First-principles data

α-cristobalite SiO₂(101) slab with 4.9 single Si–OH groups per square nanometer of surface, reaction O-In(NMe2)2* + H2O → O-In(NMe2)(OH)* + HNMe2 (co-reactant's ligand exchange; following O-H* + In(NMe2)3 → O-In(NMe2)2* + HNMe2; the grafted In is bonded to one O and one OH of the surface), slab area 1.63 nm² per cell; r2SCAN+rVV10 (remark: the starting surface has a lower form; so low a frequency is only rough); lower bound on the imaginary frequency of the transition state 74 cm-1